DFT results

Crystal	Symmetry	System	Method	Remark	Result
SiC	F-43m	S on Si's site at the intrinsic stacking fault on (111), charge 0	r2SCAN (VASP)	-	Bader charge of S at the site nearest the fault plane 0.3 e; closest sulfur–carbon contact at the position nearest the plane of the fault 1.808 Å; off-site shift Δr(S) at the site closest to the fault 0.24 Å; Bader charge of S far from the fault 0.1 e; d_min(S–C) far from the fault 1.799 Å; distance of the S atom from its ideal site in the bulk-like region far from the fault 0.51 Å
Si(100)-(2×1), with one NH2 and one H on each dimer, and every NH2 on the same side of the row	-	S atom (in F4S, which has no bond to the surface; bonded to 4 F) of reacted SF6 (split into F4S (with no bond to the surface) and 2 × F (on Si)), coverage 0.85 per nm²	r2SCAN on r2SCAN+rVV10 geometries	other products may be lower; less sure, as electrons probably drifted into a level that the hole pulls down; a charge-transfer final state, so the main line may lie higher	S Bader charge (core-hole state, incl. hole charge) 2.08 e; adsorbate's uptake of Bader electrons in response to core ionisation (overstates the charge transfer) 0.45
cubic ZnS	-	H–vacancy complex (Hᵢ–Vac_Zn), charge -1, atom: S with 3 Zn at 2.26 to 2.27 Å, 2.2 Å from the defect	r2SCAN meta-GGA	leaves out electrons in basins with no nucleus	net Bader charge on S in the ground state -0.91 e; Bader charge difference Δq of S (defective minus pristine crystal) 0.03 e